First-principles data

formula & case & method & remark & defect level (+1/-1) above EV of a-In2O3 [eV] \\
\hline
interstitial H near the interface of amorphous HfO2 on amorphous In2O3 & 6.8 Å into the amorphous In2O3 from interface 2, bonded to 1 O at charge +1, bonded to 2 In at charge -1 & TASK & one site in one model; one charge is only metastable; its depth differs with its charge; the same calculation in HSE06 missed its lab check & 3.25 \\